DFT results

PBEsol gives In3Al2N5 (I-4m2) a mean atomic volume of 13.2 A^3/atom.

PBEsol gives SnPb5Se6 (P-31m) a mean atomic volume of 28.4 A^3/atom.